DFT results

Calculations on Zr2ZnGa2 in Fdd2 with r²SCAN yield a computed E_gap of 0.00 eV.

With r²SCAN, we obtain for Cr₂NiO₄ in I4₁md a formation energy from the elements of -2.05 eV per atom. In experiments on Cr2NiO4 (cubic, Fd-3m), the formation enthalpy is -1375.7 kJ/mol, or -2.0369 eV/atom (298 K).